Calculated properties

MACE-MPA-0 (machine-learned potential) gives Ta2Mn (P2_1/m) a ΔHf of 0.0 eV/atom.
PET-OMAD-S+D3(BJ) (machine-learned potential) gives MgZn5S6 (Pmm2) a ΔHf of -1.0 eV/atom.
vdW-DF-cx predicts that CuSnPTe (R3m) (remark: doubtful: it includes the strain energy of another functional's geometry) has a ΔHf of 0.0 eV/atom.
r²SCAN-L predicts that Y4MgAg (P4/mmm) (remark: doubtful: it includes the strain energy of another functional's geometry) has a ΔHf of -0.1 eV/atom.